Simulation summary

Crystal; System; Functional; Remark; Result
aminated monoclinic HfO2(001), with 3.8 bridging NH2 and 3.8 bridging OH per nm², then modified (NH2 replaced by Cl: 0.9 per nm²); recoil ejection of HfCl from the surface, outward-normal kick to HfCl (5× Hf-O surface bonds, Hf at −2.54 Å relative to the highest atom), 1.06 nm² cell area, 0 K, one trajectory, 17.14 eV recoil, fragment comprising the kicked atoms and ligands that remained bound to them, less any that dissociated; r2SCAN molecular dynamics; may be off, as the trajectory didn't conserve energy well; "vertical rise of the escaping fragment at 119.8 fs 3.52 Å; vertical rise of the escaping fragment at 142.3 fs 4.00 Å; vertical rise of the escaping fragment at 167.8 fs 4.51 Å; vertical rise of the escaping fragment at 194.8 fs 5.01 Å; vertical rise of the escaping fragment at 221.8 fs 5.50 Å; vertical rise of the escaping fragment at 251.8 fs 6.02 Å"
clean amorphous InGaZnO4 after replacing O with 2 Br at 3.4 nm⁻²; recoil ejection of InBr from the surface, simulated at 0 K in a 1.16 nm² cell, one trajectory: InBr (3 In-O and 2 In-Br bonds to the surface, In 1.86 Å below the highest atom) kicked as a whole along the outward normal with 8.879 eV, the departing fragment being the kicked atoms plus any ligands held on them, less any that have broken away; r2SCAN molecular dynamics; a learned potential made the glass; "vertical rise of the escaping fragment at 20.04 fs 0.58 Å; vertical rise of the escaping fragment at 38.04 fs 1.05 Å; vertical rise of the escaping fragment at 59.04 fs 1.53 Å; vertical rise of the escaping fragment at 86.04 fs 2.05 Å; vertical rise of the escaping fragment at 116.04 fs 2.53 Å; vertical rise of the escaping fragment at 152.04 fs 3.01 Å"